Simulation summary

* Hf4ZnC2Sb (P-6m2), neutral hafnium-site vacancy (site 1 of 2), 32-atom simulation cell, with respect to the elemental phases: DFT (PBEsol) E_form 3.9 eV
* MnFe2Al (F-43m), neutral Fe vacancy (next to 4 Fe and 4 Mn), 32-atom cell, from the pure elements: r2SCAN+rVV10 E_form 0.5 eV
* intermetallic MgLa2Zn3Al4 (P-4m2), neutral aluminum-site vacancy (site 3 of 3), 30-atom simulation cell, with respect to the elemental phases: PBEsol+D3(BJ) (remark: doubtful: it includes the strain energy of another functional's geometry) E_form 1.3 eV
* Ti3GaCN (P-3m1), neutral titanium-site vacancy (next to 3 N), 48-atom simulation cell, with respect to the elemental phases: r2SCAN meta-GGA E_form 3.1 eV
* Cd4Zn2Se5Te (Cm), neutral zinc-site vacancy (next to 3 Se and 1 Te), 36-atom simulation cell, with respect to the elemental phases: r2SCAN+D4 (remark: doubtful: it includes the strain energy of another functional's geometry) E_form 3.5 eV
* vacancy-ordered double perovskite Rb2TeI6 (P4/mnc), neutral iodine antisite on the tellurium site, 36-atom simulation cell, with respect to the elemental phases: HSE06 hybrid DFT (remark: doubtful: it includes the strain energy of another functional's geometry) E_form 2.3 eV
* La4CuZn (P4/mmm), neutral Cu-on-Zn antisite, 24-atom cell, from the pure elements: SG4 (remark: doubtful: it includes the strain energy of another functional's geometry) E_form 0.5 eV
* K2Na2SSe (P4mm), neutral K interstitial, 24-atom cell, from the pure elements: DFT (PBEsol) E_form 1.9 eV
* AgCu2Zn3 (P4/mmm), neutral Ag-on-Zn antisite (14-fold site), 24-atom cell, from the pure elements: DFT-LDA (remark: doubtful: it includes the strain energy of another functional's geometry) E_form 0.3 eV
* intermetallic PdNi3Au3In3 (P3m1), neutral nickel-site vacancy (next to 5 Au, 3 In and 3 Ni), 30-atom simulation cell, with respect to the elemental phases: optB88-vdW (remark: doubtful: it includes the strain energy of another functional's geometry) E_form 0.3 eV
* Pb7Bi4Se13 (P-1), neutral Se-on-Bi antisite (site 1 of 2), 48-atom cell, from the pure elements: r2SCAN+rVV10 (remark: doubtful: it includes the strain energy of another functional's geometry) E_form 2.0 eV
* Ca2MnBr6 (calcium manganese bromide), neutral calcium-site vacancy in a sheet, 27-atom simulation cell, with respect to the elemental phases: r2SCAN+rVV10 (remark: doubtful: it includes the strain energy of another functional's geometry) E_form 7.6 eV
* GeSiO4 (Pc), neutral silicon antisite on the germanium site, 24-atom simulation cell, with respect to the elemental phases: DFT (PBEsol) E_form -3.5 eV
* intermetallic Ti2PtNiAl2 (P-6m2), neutral aluminum antisite on the platinum site, 36-atom simulation cell, with respect to the elemental phases: PET-MAD-S 1.6 (machine-learned potential) E_form 1.7 eV
* intermetallic CoCu2Al4 (R-3m), neutral cobalt-site vacancy, 28-atom simulation cell, with respect to the elemental phases: DFT (PBEsol) E_form 1.5 eV
* Rb2CrF5 (rubidium chromium fluoride) (P4/mmm), neutral fluorine-site vacancy (5-fold site), 32-atom simulation cell, with respect to the elemental phases: HSE06 hybrid DFT (remark: doubtful: it includes the strain energy of another functional's geometry) E_form 4.9 eV